Simulation summary

crystal; symmetry; system; theory; result
Te4O9; R-3; point defect Se(O) (site 2 of 3), 1 in 18; rev-vdW-DF2; substitution energy 3.3 eV
Sr4PbSe5; I4/m; (100) surface, 14.7 Å film; HISS+SOC; electron affinity 2.6 eV